Calculations on monoclinic K2MoO4 (dipotassium molybdate) [#12] with G₀W₀@r2SCAN (with r2SCAN's spin-orbit coupling added) yield a calculated least direct gap by G0W0 with spin-orbit coupling of 7.62 eV and a calculated excess of the least direct gap over the band gap by G0W0 with spin-orbit coupling of 0.21 eV.

Calculations on tetragonal Na4O(SO4) [#82] with G₀W₀@r2SCAN (without spin-orbit coupling, for such light atoms) yield a calculated least direct gap by G0W0 with spin-orbit coupling of 4.34 eV and a calculated excess of the least direct gap over the band gap by G0W0 with spin-orbit coupling of 0.00 eV.

With G₀W₀@r2SCAN (with r2SCAN's spin-orbit coupling added), we obtain for trigonal PbAs2O6 [#162] a calculated least direct gap by G0W0 with spin-orbit coupling of 4.94 eV and a calculated excess of the least direct gap over the band gap by G0W0 with spin-orbit coupling of 0.43 eV.

With G₀W₀@r2SCAN (with r2SCAN's spin-orbit coupling added), we obtain for monoclinic KNaMoO4 [#12] a calculated least direct gap by G0W0 with spin-orbit coupling of 7.48 eV and a calculated excess of the least direct gap over the band gap by G0W0 with spin-orbit coupling of 0.17 eV.

With G₀W₀@r2SCAN (with r2SCAN's spin-orbit coupling added), we obtain for CdZn4Cl10 [R-3m] a calculated least direct gap by G0W0 with spin-orbit coupling of 6.31 eV and a calculated excess of the least direct gap over the band gap by G0W0 with spin-orbit coupling of 0.00 eV.

Calculations on triclinic BiB3O6 (BiBO) [#2] with G₀W₀@r2SCAN (with r2SCAN's spin-orbit coupling added) yield a calculated least direct gap by G0W0 with spin-orbit coupling of 6.30 eV and a calculated excess of the least direct gap over the band gap by G0W0 with spin-orbit coupling of 0.06 eV.